DFT results

Within PET-OMat-S (machine-learned potential), tetragonal Au5Zn4Ge (P4/mmm) (remark: doubtful: it relaxed to a cell whose proportions differ from the given one's by over 8%) is found to have a heat of formation of -0.2 eV per atom.

V3Si4Ge2 (C2) was studied in rSCAN (remark: doubtful: it includes the strain energy of another functional's geometry), where its heat of formation equals -0.3 eV per atom.

orthorhombic Fe3Co3Pt2 (Fmmm) was studied in PBEsol, where its heat of formation equals -0.1 eV per atom.

trigonal Zr3S4Te2 (P3m1) was studied in rev-vdW-DF2, where its heat of formation equals -1.4 eV per atom.

hexagonal W2GaC (P63/mmc) was studied in HSE06, where its heat of formation equals 0.1 eV per atom.

Within PBEsol, trigonal Ti2Co8NiGa (P3m1) is found to have a heat of formation of -0.2 eV per atom.

Within HSE06, trigonal Li3AcAs2 (P-3m1) is found to have a heat of formation of -1.1 eV per atom.

MnRuZn4 (Immm) was studied in HSE06 (remark: not the ground state), where its heat of formation equals -0.1 eV per atom.